Relaxed structures from a DFT study of interstitial H near the interface of Al2O3 on In-terminated InP(001)

They can include metastable forms and reference structures, such as a clean host or a free molecule. Learned potentials proposed many of the starting structures, and made any amorphous part.

A periodic cell (Al58H3In56O98P48, charge -1), relaxed in r2SCAN:
263
Lattice="11.8136 0 0 0 11.8136 0 0.3338 0.4991 31.6408" pbc="T T T"
O 7.912 10.923 0.045
In 9.029 3.095 0.182
In 11.798 5.9 0.234
In 6.066 0.104 0.363
In 2.859 3.296 0.418
In 2.942 9.089 1
In 8.837 9.409 1.104
P 4.386 4.982 1.607
P 7.372 1.849 1.693
P 1.45 1.709 1.827
P 10.257 4.658 1.798
P 7.225 7.644 1.756
P 1.285 7.471 1.863
P 10.634 10.917 1.935
P 4.531 10.708 1.999
In 5.807 3.432 3.049
In 8.749 6.238 3.211
In 8.881 0.41 3.263
In 11.802 3.218 3.266
In 2.915 6.07 3.315
In 2.951 0.379 3.368
In 6.003 9.128 3.408
In 11.796 9.184 3.354
P 4.5 1.878 4.717
P 7.335 4.719 4.708
P 10.296 7.654 4.745
P 10.318 1.83 4.815
P 1.422 4.675 4.826
P 4.372 7.674 4.761
P 1.534 10.616 4.811
P 7.443 10.714 4.799
In 11.814 0.297 6.215
In 5.927 0.37 6.216
In 2.977 3.244 6.237
In 8.819 3.303 6.233
In 5.89 6.208 6.194
In 11.785 6.208 6.238
In 8.873 9.171 6.23
In 2.99 9.155 6.287
P 1.493 1.762 7.71
P 7.393 1.806 7.746
P 4.444 4.731 7.715
P 10.315 4.743 7.735
P 1.473 7.678 7.724
P 7.378 7.686 7.692
P 10.356 10.631 7.717
P 4.468 10.672 7.717
In 2.966 0.298 9.189
In 8.881 0.302 9.174
In 11.82 3.247 9.161
In 5.918 3.28 9.201
In 2.963 6.199 9.168
In 8.855 6.233 9.184
In 5.924 9.169 9.171
In 11.821 9.157 9.189
P 1.474 4.739 10.649
P 4.445 1.783 10.665
P 10.372 1.759 10.666
P 7.406 4.752 10.679
P 4.463 7.656 10.65
P 10.36 7.671 10.679
P 1.476 10.638 10.669
P 7.416 10.624 10.659
In 5.96 0.321 12.109
In 2.954 3.267 12.101
In 8.91 3.272 12.104
In 2.941 9.111 12.072
In 8.88 9.141 12.133
In 11.824 0.281 12.173
In 5.948 6.216 12.164
In 11.83 6.191 12.161
P 4.448 10.588 13.479
P 1.477 1.828 13.604
P 7.446 1.814 13.579
P 4.454 4.706 13.597
P 1.495 7.683 13.637
P 10.323 10.602 13.643
P 10.38 4.689 13.653
P 7.476 7.639 13.664
In 3.014 0.29 14.904
In 5.97 9.22 14.973
In 8.898 0.353 15.085
In 5.923 3.223 15.068
In 2.977 6.163 15.058
In 11.748 9.07 15.126
In 11.824 3.233 15.189
In 8.931 6.118 15.182
P 4.633 1.501 16.439
P 4.6 7.622 16.441
P 1.402 10.774 16.372
P 7.274 10.8 16.48
P 7.412 4.603 16.645
P 1.554 4.733 16.603
P 10.399 1.686 16.68
P 10.484 7.478 16.749
In 2.959 9.15 17.441
In 8.812 9.147 17.543
In 3.037 2.959 17.64
In 6.302 6.462 17.962
In 0.317 0.441 18.192
In 8.831 3.027 18.181
In 6.039 0.367 18.447
O 1.491 7.963 18.356
In 0.459 6.183 18.469
O 7.29 8.129 18.599
O 1.511 2.033 18.769
O 7.787 1.405 19.13
O 4.431 3.309 19.144
H 9.585 4.119 19.294
O 2.659 10.156 19.311
O 8.615 10.246 19.372
O 4.299 0.67 19.733
O 3.366 5.981 19.667
Al 1.305 9.002 19.748
O 5.615 10.239 19.817
O 0.698 4.595 19.903
Al 7.126 9.304 19.927
Al 4.585 4.811 19.991
O 6.057 5.818 19.96
O 11.405 9.331 19.99
O 11.54 11.777 20.117
Al 1.103 2.913 20.226
Al 10.096 10.656 20.333
Al 3.966 10.835 20.319
O 11.711 6.933 20.623
Al 4.353 2.216 20.725
Al 7.949 1.395 20.941
O 11.379 2.462 20.962
O 6.229 2.149 21.098
Al 3.069 6.79 21.146
O 2.249 8.309 21.093
O 2.572 2.917 21.222
O 9.513 0.436 21.335
Al 0.428 5.483 21.393
O 7.143 8.221 21.379
Al 6.178 6.703 21.534
Al 10.947 8.328 21.496
O 4.732 3.992 21.575
O 9.551 9.545 21.62
O 8.508 3.042 21.675
Al 11.345 0.811 21.823
O 3.176 10.612 21.987
Al 10.235 3.25 22.104
Al 6.665 3.645 22.105
O 2.091 5.629 22.132
O 4.52 6.892 22.144
O 7.274 11.907 22.093
O 4.248 1.139 22.306
O 10.91 4.87 22.394
O 1.231 0.875 22.529
O 6.885 5.409 22.528
Al 3.041 4.052 22.588
O 9.851 7.37 22.628
Al 2.144 9.226 22.627
Al 8.449 8.543 22.676
O 0.325 9.041 22.67
Al 5.925 1.029 22.768
Al 8.917 11.473 22.994
Al 2.84 12.099 22.981
O 10.812 11.442 23.232
O 10.959 2.232 23.375
O 6.456 2.632 23.543
Al 10.229 6.005 23.65
O 1.586 3.699 23.765
O 2.853 8.065 23.792
Al 1.041 2.003 23.946
O 4.117 4.716 23.872
O 8.498 9.947 23.864
Al 3.789 6.529 23.992
O 7.578 7.657 24
Al 11.75 10.195 23.983
O 8.763 1.097 24.108
Al 7.2 5.968 24.224
O 1.769 10.309 24.232
O 8.899 5.131 24.367
O 2.776 1.212 24.515
O 6.093 12.191 24.528
O 11.701 6.309 24.616
Al 7.256 1.693 24.779
Al 1.173 5.061 24.903
O 5.279 6.786 24.89
Al 10.272 1.568 25.026
Al 8.134 8.895 25.285
Al 2.382 8.955 25.257
O 12.053 1.366 25.372
Al 5.009 4.536 25.397
O 6.761 4.705 25.382
O 2.607 5.913 25.433
O 10.975 9.503 25.399
O 6.321 9.499 25.562
O 9.437 7.508 25.714
Al 8.511 4.058 25.801
O 10.206 3.256 25.884
Al 11.359 7.724 25.885
Al 3.669 1.364 26.044
Al 6.017 11.177 25.988
O 4.609 2.918 26.109
Al 5.374 8.111 26.094
O 7.79 2.442 26.226
O 1.235 8.268 26.375
O 3.708 8.736 26.365
O 9.717 12.185 26.383
O 1.025 4.239 26.472
O 4.517 11.75 26.69
O 8.565 9.643 26.887
Al 10.246 10.456 26.866
Al 0.73 0.949 26.98
O 4.521 5.261 27.048
Al 11.362 3.574 27.223
Al 2.604 5.052 27.215
Al 9.326 6.592 27.217
O 6.6 7.385 27.211
O 12.048 11.138 27.199
O 2.375 1.41 27.285
O 8.743 4.951 27.327
O 11.095 6.559 27.262
O 6.894 12.01 27.318
Al 8.429 1.12 27.473
Al 2.577 8.042 27.754
Al 4.855 3.565 27.882
O 11.528 1.98 28.005
O 1.875 6.396 28.178
Al 7.607 8.769 28.239
Al 5.633 6.23 28.27
O 3.107 3.739 28.39
O 10.815 9.378 28.38
O 6.307 4.474 28.547
O 4.159 7.475 28.485
Al 5.358 12.058 28.49
O 4.886 1.981 28.593
O 8.874 2.486 28.611
O 8.85 7.42 28.637
O 6.031 9.61 28.591
Al 12.024 6.143 28.666
Al 8.073 4.061 28.755
O 11.669 4.409 28.821
O 1.949 9.482 28.842
Al 0.372 10.388 28.761
Al 3.07 1.858 28.926
O 9.187 11.938 28.91
Al 10.468 1.31 29.326
O 3.667 11.865 29.304
Al 9.971 8.422 29.632
Al 5.156 8.451 29.576
O 8.399 9.441 29.76
O 11.698 11.746 29.835
O 6.143 7 29.868
O 11.389 7.067 30.002
Al 2.989 10.436 29.96
Al 8.027 11.129 29.963
O 6.439 11.967 29.958
O 1.759 2.097 30.121
Al 0.58 3.417 30.136
O 8.579 4.685 30.284
O 10.925 2.447 30.723
O 4.127 9.291 30.698
H 4.315 2.879 31.048
O 1.336 4.665 31.158
O 10.467 9.021 31.288
O 2.033 10.784 31.393
In 7.09 5.979 31.528
H 11.395 9.191 31.483
In 0.787 0.65 31.626

A periodic cell (Al58H3In56O98P48, charge +1), relaxed in r2SCAN:
263
Lattice="11.8136 0 0 0 11.8136 0 0.3338 0.4991 31.6408" pbc="T T T"
In 6.418 5.521 0.016
O 7.33 10.646 0.12
In 0.225 11.725 0.126
In 5.717 0.229 0.225
In 2.74 2.827 0.271
In 8.993 3.005 0.261
In 0.018 5.797 0.316
In 8.681 9.23 0.74
In 2.952 9.146 0.946
P 4.443 4.499 1.427
P 7.378 1.643 1.655
P 7.344 7.313 1.7
P 10.266 4.548 1.824
P 1.409 7.384 1.764
P 10.467 10.552 1.837
P 1.35 1.466 1.867
P 4.559 10.621 2.047
In 5.884 3.123 3.109
In 3.06 5.933 3.127
In 8.862 0.193 3.198
In 11.781 3.054 3.277
In 8.811 6.019 3.324
In 5.967 8.898 3.277
In 11.794 8.961 3.301
In 2.912 0.172 3.409
P 4.48 1.679 4.716
P 1.534 4.539 4.656
P 7.321 4.527 4.724
P 4.416 7.46 4.686
P 10.333 7.483 4.749
P 7.45 10.45 4.678
P 10.296 1.622 4.759
P 1.465 10.42 4.784
In 5.944 0.13 6.152
In 11.8 0.137 6.214
In 2.99 3.111 6.209
In 8.832 3.098 6.225
In 5.908 6.039 6.213
In 11.877 6.017 6.176
In 2.981 8.962 6.214
In 8.894 9.015 6.219
P 4.46 10.479 7.645
P 1.497 1.625 7.655
P 7.384 1.6 7.687
P 4.441 4.584 7.698
P 10.36 4.575 7.652
P 1.497 7.509 7.682
P 7.394 7.538 7.662
P 10.35 10.482 7.702
In 2.985 0.154 9.133
In 11.838 3.104 9.145
In 8.903 6.079 9.132
In 8.885 0.158 9.175
In 5.933 3.111 9.16
In 2.981 6.061 9.173
In 5.932 9.024 9.153
In 11.842 9.008 9.157
P 4.446 1.644 10.621
P 10.376 1.635 10.637
P 1.476 4.611 10.625
P 7.424 4.613 10.608
P 4.472 7.533 10.632
P 10.373 7.536 10.636
P 1.489 10.512 10.615
P 7.408 10.493 10.636
In 5.968 0.21 12.096
In 2.973 3.149 12.076
In 8.921 3.163 12.083
In 5.979 6.089 12.129
In 11.846 6.081 12.149
In 2.957 9.01 12.056
In 8.896 9.019 12.103
In 11.847 11.98 12.144
P 4.45 10.495 13.466
P 1.486 1.73 13.574
P 7.446 1.722 13.555
P 4.466 4.604 13.563
P 10.381 4.596 13.629
P 7.482 7.536 13.631
P 1.502 7.592 13.613
P 10.332 10.499 13.601
In 3.028 12.026 14.895
In 3.001 6.082 15.033
In 5.989 9.135 14.955
In 8.914 0.261 15.052
In 5.935 3.143 15.06
In 11.762 8.996 15.11
In 11.84 3.154 15.165
In 8.943 6.039 15.165
P 4.622 1.448 16.443
P 4.606 7.556 16.428
P 1.403 10.715 16.356
P 7.275 10.742 16.454
P 10.403 1.613 16.646
P 7.41 4.552 16.632
P 1.555 4.676 16.579
P 10.479 7.423 16.735
In 2.974 9.103 17.432
In 8.82 9.11 17.541
In 3.039 2.923 17.649
In 6.326 6.431 17.955
In 8.848 2.981 18.14
In 0.344 0.42 18.172
In 6.041 0.347 18.441
In 0.46 6.162 18.433
O 1.489 7.944 18.352
O 7.289 8.11 18.606
O 1.499 2.029 18.793
O 7.765 1.41 19.131
O 4.42 3.33 19.149
H 9.631 4.053 19.251
O 2.655 10.163 19.28
O 8.6 10.252 19.352
O 4.303 0.699 19.747
O 3.37 6.016 19.657
Al 1.289 9.008 19.723
O 5.608 10.256 19.799
O 0.689 4.617 19.906
Al 7.116 9.31 19.91
Al 4.577 4.837 19.987
O 6.062 5.829 19.97
O 11.392 9.355 19.961
O 11.525 11.798 20.099
Al 1.094 2.934 20.24
Al 10.077 10.672 20.31
Al 3.948 10.861 20.297
O 11.71 6.971 20.63
Al 4.351 2.253 20.729
Al 7.945 1.447 20.936
O 11.379 2.494 21.014
O 6.23 2.207 21.112
Al 3.066 6.837 21.124
O 2.248 8.357 21.082
O 2.565 2.962 21.236
O 9.501 0.476 21.321
Al 0.432 5.523 21.388
O 7.134 8.256 21.39
Al 6.174 6.737 21.527
Al 10.942 8.36 21.487
O 4.731 4.045 21.583
O 9.549 9.563 21.602
O 8.513 3.093 21.684
Al 11.342 0.814 21.77
O 3.148 10.69 21.965
Al 10.236 3.294 22.143
Al 6.672 3.709 22.099
O 2.095 5.687 22.133
O 4.516 6.959 22.136
O 7.28 11.994 22.13
O 4.246 1.212 22.327
O 10.92 4.922 22.409
O 1.19 0.939 22.543
O 6.913 5.471 22.546
Al 3.036 4.103 22.598
O 0.318 9.105 22.647
Al 2.133 9.297 22.599
O 9.845 7.417 22.662
Al 8.446 8.595 22.67
Al 5.928 1.128 22.773
Al 2.815 0.371 22.966
Al 8.91 11.568 23.009
O 10.797 11.511 23.209
O 10.931 2.359 23.482
O 6.478 2.732 23.562
Al 10.266 6.05 23.663
O 1.57 3.771 23.79
O 2.84 8.148 23.782
O 8.489 10.016 23.847
O 4.105 4.815 23.859
Al 3.765 6.615 23.929
Al 11.745 10.267 23.945
Al 0.978 2.075 23.964
O 7.58 7.725 24.048
O 8.768 1.148 24.188
Al 7.305 6.006 24.218
O 1.756 10.391 24.213
O 6.086 0.488 24.524
O 2.736 1.323 24.495
O 8.947 5.197 24.451
O 11.694 6.401 24.664
Al 7.261 1.795 24.806
Al 1.162 5.14 24.911
O 5.213 6.841 24.921
Al 10.251 1.68 25.113
Al 2.361 9.042 25.239
Al 8.16 8.992 25.269
O 12.026 1.435 25.436
Al 4.993 4.779 25.398
O 2.6 5.991 25.444
O 10.978 9.6 25.377
O 6.772 4.849 25.451
O 6.303 9.605 25.629
O 9.427 7.598 25.832
Al 8.491 4.152 25.925
Al 3.614 1.56 26
O 10.175 3.354 26.005
Al 11.362 7.836 25.953
Al 5.961 11.306 25.956
O 4.55 3.132 26.115
Al 5.34 8.193 26.056
O 7.757 2.526 26.292
O 3.706 8.87 26.343
O 1.248 8.362 26.392
O 9.714 0.49 26.51
O 1.008 4.37 26.511
O 4.487 11.962 26.668
O 8.572 9.775 26.865
Al 10.315 10.551 26.856
Al 0.691 1.02 27.055
O 4.495 5.473 27.098
Al 2.576 5.212 27.202
O 2.33 1.588 27.265
Al 11.385 3.664 27.277
Al 9.388 6.643 27.31
O 11.14 6.622 27.33
O 6.569 7.538 27.268
O 6.835 12.083 27.312
O 12.041 11.222 27.35
O 8.71 5.042 27.498
Al 8.363 1.18 27.574
Al 2.605 8.229 27.777
Al 4.803 3.765 27.861
O 11.518 2.089 28.104
Al 7.736 8.736 28.055
O 1.932 6.56 28.249
O 10.828 9.357 28.186
Al 5.576 6.375 28.313
Al 5.321 0.535 28.426
O 3.07 3.912 28.389
O 4.275 7.788 28.501
O 4.858 2.219 28.629
O 6.241 4.636 28.594
Al 12.085 6.204 28.725
O 8.904 7.57 28.701
O 8.775 2.589 28.758
O 2.001 9.614 28.844
Al 3.046 2.013 28.863
Al 7.954 4.165 28.916
O 11.694 4.488 28.878
Al 12.098 10.383 28.952
O 9.021 11.98 29.046
O 6.673 9.62 29.13
O 3.652 12.038 29.218
Al 10.368 1.361 29.37
Al 10.261 8.48 29.628
Al 5.32 8.599 29.691
O 11.652 11.94 29.848
Al 3.033 10.604 29.91
O 6.35 12.108 29.859
O 6.042 7.002 30
Al 7.798 10.963 29.978
O 11.307 6.975 30.108
O 1.92 2.285 30.219
Al 0.541 3.424 30.159
O 9.014 9.523 30.324
O 8.13 4.709 30.627
O 11.636 9.449 30.551
O 4.246 9.529 30.665
O 10.86 2.525 30.75
H 0.569 8.964 30.905
O 1.327 4.606 31.24
O 2.134 10.919 31.385
H 4.587 2.091 31.576

A periodic cell (Al58H3In56O98P48, charge +1), relaxed in r2SCAN:
263
Lattice="11.8136 0 0 0 11.8136 0 0.3338 0.4991 31.6408" pbc="T T T"
In 6.446 5.717 0.009
In 0.559 0.141 0.079
O 7.917 10.857 0.072
In 2.774 3.35 0.24
In 11.559 6.41 0.158
In 9.016 3.216 0.32
In 6.103 0.066 0.403
In 8.964 9.266 0.909
In 3.043 9.114 1.049
P 4.538 4.763 1.548
P 7.431 1.81 1.713
P 10.381 4.78 1.748
P 7.375 7.502 1.733
P 1.562 1.755 1.828
P 1.41 7.458 1.846
P 10.673 10.834 1.865
P 4.631 10.693 2.064
In 8.994 0.357 3.225
In 0.059 3.243 3.224
In 5.915 3.294 3.17
In 3.095 6.094 3.232
In 8.88 6.157 3.304
In 0.085 9.156 3.319
In 3.006 0.37 3.39
In 6.052 9.023 3.373
P 1.585 4.663 4.713
P 7.405 4.677 4.741
P 10.402 7.642 4.733
P 7.553 10.608 4.698
P 4.562 1.811 4.761
P 10.398 1.824 4.757
P 4.469 7.62 4.762
P 1.588 10.598 4.792
In 6.03 0.256 6.185
In 11.875 0.287 6.204
In 3.037 3.222 6.248
In 8.906 3.244 6.247
In 0.103 6.167 6.188
In 5.971 6.162 6.244
In 8.966 9.133 6.236
In 3.043 9.128 6.271
P 1.552 1.738 7.692
P 7.463 1.731 7.705
P 4.501 4.695 7.717
P 10.422 4.712 7.68
P 1.55 7.641 7.698
P 7.459 7.661 7.683
P 4.54 10.618 7.688
P 10.426 10.614 7.696
In 3.033 0.261 9.169
In 8.945 0.259 9.185
In 5.982 3.213 9.182
In 11.881 3.215 9.168
In 3.023 6.167 9.182
In 8.947 6.189 9.161
In 5.986 9.126 9.181
In 11.883 9.122 9.173
P 4.497 1.745 10.645
P 1.526 4.71 10.642
P 7.47 4.708 10.629
P 4.518 7.624 10.645
P 1.535 10.606 10.638
P 10.424 1.731 10.654
P 10.42 7.641 10.656
P 7.467 10.591 10.65
In 6.004 0.284 12.111
In 3.002 3.229 12.098
In 8.951 3.238 12.101
In 6.007 6.165 12.146
In 2.986 9.08 12.07
In 8.927 9.1 12.127
In 11.876 0.244 12.164
In 11.876 6.16 12.163
P 4.484 10.559 13.472
P 1.516 1.798 13.592
P 7.478 1.787 13.569
P 4.498 4.674 13.581
P 10.413 4.663 13.64
P 7.511 7.604 13.647
P 1.532 7.659 13.629
P 10.364 10.572 13.623
In 3.044 0.256 14.902
In 3.014 6.133 15.048
In 5.999 9.182 14.97
In 8.925 0.313 15.073
In 5.952 3.191 15.072
In 11.775 9.041 15.126
In 11.847 3.2 15.181
In 8.962 6.089 15.178
P 4.643 1.481 16.443
P 4.616 7.598 16.442
P 1.425 10.749 16.366
P 7.29 10.777 16.469
P 7.438 4.581 16.639
P 1.572 4.71 16.585
P 10.411 1.655 16.668
P 10.499 7.46 16.745
In 2.971 9.123 17.454
In 8.82 9.125 17.549
In 3.032 2.931 17.639
In 6.324 6.434 17.957
In 0.327 0.414 18.184
In 8.838 2.991 18.173
In 6.028 0.348 18.449
O 1.482 7.955 18.356
In 0.477 6.161 18.453
O 7.292 8.11 18.602
O 1.488 2.028 18.77
O 7.758 1.403 19.143
O 4.412 3.307 19.146
H 9.586 4.062 19.308
O 2.633 10.156 19.31
O 8.587 10.245 19.369
O 3.318 5.973 19.665
Al 1.275 8.997 19.742
O 4.285 0.67 19.75
O 5.591 10.233 19.803
O 0.652 4.593 19.906
Al 7.103 9.295 19.917
Al 4.551 4.816 19.983
O 6.026 5.82 19.96
O 11.373 9.334 19.978
O 11.51 11.78 20.113
Al 1.071 2.913 20.223
Al 10.065 10.657 20.323
Al 3.939 10.835 20.317
O 11.694 6.946 20.633
Al 4.325 2.223 20.724
Al 7.917 1.411 20.949
O 11.36 2.463 20.997
O 6.198 2.162 21.119
Al 3.027 6.79 21.14
O 2.227 8.319 21.093
O 2.543 2.916 21.212
O 9.484 0.45 21.342
Al 0.385 5.487 21.394
O 7.109 8.23 21.385
Al 6.147 6.708 21.529
Al 10.919 8.336 21.492
O 4.698 4.008 21.575
O 9.529 9.559 21.624
O 8.474 3.054 21.699
Al 11.323 0.798 21.801
O 3.145 10.633 21.992
Al 10.204 3.251 22.121
Al 6.631 3.669 22.11
O 2.053 5.632 22.141
O 4.483 6.886 22.138
O 7.245 11.939 22.124
O 4.207 1.175 22.334
O 10.861 4.88 22.402
O 1.184 0.885 22.555
Al 3.008 4.049 22.574
O 6.856 5.431 22.55
O 9.812 7.385 22.632
Al 2.121 9.239 22.622
Al 8.418 8.564 22.676
O 0.298 9.064 22.661
Al 5.886 1.062 22.775
Al 8.888 11.507 23.001
Al 2.802 12.12 22.986
O 10.782 11.478 23.248
O 10.92 2.286 23.437
O 6.407 2.674 23.564
Al 10.177 6.015 23.646
O 1.554 3.702 23.754
O 2.834 8.075 23.787
O 4.082 4.709 23.873
O 8.475 9.979 23.864
Al 0.983 2.016 23.969
Al 3.77 6.531 23.96
O 7.557 7.692 24.024
Al 11.726 10.217 23.967
O 8.727 1.124 24.138
Al 7.132 6.007 24.249
O 1.739 10.308 24.248
O 2.709 1.205 24.543
O 8.855 5.196 24.456
O 6.054 0.418 24.557
O 11.66 6.348 24.595
Al 7.219 1.732 24.78
Al 1.136 5.095 24.843
O 5.276 6.804 24.844
Al 10.22 1.615 25.047
Al 2.349 8.943 25.253
Al 8.111 8.943 25.279
O 11.994 1.436 25.444
Al 4.967 4.479 25.377
O 6.706 4.719 25.415
O 2.564 5.94 25.397
O 10.959 9.549 25.402
O 6.292 9.539 25.569
O 9.397 7.587 25.764
Al 8.429 4.11 25.88
Al 11.31 7.747 25.883
O 10.114 3.297 25.953
Al 5.364 8.125 26.032
Al 5.973 11.211 26.002
Al 3.59 1.349 26.067
O 4.536 2.903 26.134
O 7.723 2.462 26.261
O 9.663 0.416 26.432
O 1.003 4.248 26.42
O 1.196 8.299 26.407
O 3.689 8.691 26.36
O 4.472 11.761 26.725
Al 10.214 10.479 26.849
O 8.524 9.714 26.886
Al 0.635 0.98 27.049
O 4.455 5.258 27.013
Al 2.568 5.039 27.145
Al 11.362 3.596 27.178
O 11.045 6.481 27.19
Al 9.28 6.623 27.228
O 6.522 7.42 27.229
O 2.296 1.407 27.325
O 11.995 11.17 27.288
O 8.598 5.021 27.434
O 6.847 12.02 27.368
Al 8.334 1.17 27.462
Al 2.591 8.005 27.733
Al 4.76 3.581 27.895
O 11.389 2.009 28.06
O 1.873 6.375 28.122
Al 5.529 6.27 28.247
Al 7.604 8.836 28.231
O 10.792 9.274 28.279
O 3.016 3.739 28.388
O 4.132 7.465 28.538
Al 5.319 12.086 28.52
O 4.831 2.004 28.617
O 6.139 4.555 28.636
Al 12.028 6.097 28.564
O 6.035 9.651 28.628
O 8.649 2.687 28.722
O 8.778 7.44 28.657
Al 0.424 10.151 28.651
O 11.64 4.391 28.788
Al 3.008 1.859 28.948
Al 7.874 4.277 28.917
O 2.024 9.415 28.855
O 9.173 12.149 29.002
Al 10.098 1.804 29.292
O 3.629 11.877 29.32
Al 9.974 8.39 29.625
Al 5.137 8.497 29.565
O 8.47 9.542 29.709
O 11.336 7.015 29.828
O 6.111 7.047 29.909
Al 2.993 10.441 30.003
Al 8.031 11.2 29.969
O 6.428 12.013 29.991
O 1.6 2.025 30.101
O 11.797 11.156 30.1
Al 0.537 3.47 30.16
O 8.121 4.82 30.62
O 10.787 2.607 30.729
O 4.152 9.306 30.727
H 11.384 10.504 30.704
H 4.171 2.945 30.826
O 1.287 4.708 31.157
O 10.567 8.74 31.298
O 2.217 10.883 31.511
